Task: estimate the r2SCAN meta-GGA result for Yb$_5$(PO$_4$)$_3$(OH) in P6$_3$.
Answer: volume 12.2 Å³ per atom

Task: estimate the HSE06 hybrid DFT result for PaVSiO$_7$ in P2$_1$3.
Answer: calculated band gap 4.61 eV